DFT results

amorphous InGaZnO4 (cooled at 3 K/ps), In atom (bonded to 5 O at 2.06 to 2.34 Å), defect-free, quenched sample 5 by DFT-r2SCAN (remark: such values missed their lab check, which had only other elements; a learned potential made the glass) → quadrupole coupling C_Q of ¹¹⁵In 388 MHz, field-gradient asymmetry η 0.38